First-principles data

formula, space group, functional, contrast of the reflectance between polarisations at 800 nm [points]
LiPt2Al4, R-3m, DFT (r2SCAN), 1
Ca2Al3Zr14N19, P3m1, DFT (r2SCAN), 2